{"formula": "Sc2ZrSe4S", "sg": "C2/m", "xc": "r²SCAN+rVV10", "enthalpy of formation [eV atom⁻¹]": -1.83}
{"formula": "metatelluric acid (H2TeO4)", "sg": "P21/c", "xc": "r²SCAN+rVV10", "volume per atom [Å³ per atom]": 9.3}